According to DFT (PBEsol), neutral antisite aluminum on the antimony sublattice in AlInPSb [P3m1] (36-atom simulation cell, with respect to the elemental phases) has a formation energy of 0.87 eV.

According to WC, InNb4C2O [P-6m2] has a density of states within about 0.4 eV of the Fermi level of 0.450 states/eV per atom.

At the LAK level, rhodium replacing titanium in rock-salt titanium mononitride [Fm-3m] (substitution level 1/16) shows a density of states within about 0.4 eV of the Fermi level of 0.457 states/eV per atom.

According to r2SCAN-L, a neutral gallium vacancy in Ga2CuHf6 [P-62m] (periodic cell with 27 atoms) has a density of states within about 0.4 eV of the Fermi level of 0.935 states/eV per atom.

At the PET-OMat-S (machine-learned potential) level, Rh3Ru4 [P6_3/m] shows a bulk modulus of 274 GPa.

According to evGW0@r2SCAN, Mo3WSe6S2 [Cm] has a theoretical band gap of 1.29 eV.

At the N12 level, a neutral Ti vacancy in CaIn2TiO6 [R3] (40-atom cell) shows a net spin moment of the cell of 4.001 μB and a largest spin moment on one atom of 0.530 μB.

According to r2SCAN0, Ba2H3I [P-3m1] has a theoretical widest gap near the Fermi level of 4.104 eV and a theoretical gap between filled and empty levels of 4.104 eV.